{"compound": "Bi2S2Se", "system": "ultrathin sheet", "method": "PBEsol", "ionization potential [eV]": 6.4}
{"compound": "Rb2PBr5 (100) surface", "space_group": "I4mm, No. 107", "system": "19.3 Å thick film", "method": "PBEsol", "ionization potential [eV]": 5.8}
{"compound": "NaTl2CrCl6", "space_group": "P-3m1", "system": "(10-10) surface, 11.9 Å film", "method": "r2SCAN", "ionization potential [eV]": 6.6}
{"compound": "In2Ga4Te3S3", "system": "ultrathin sheet", "method": "r2SCAN", "remark": "doubtful", "ionization potential [eV]": 5.8}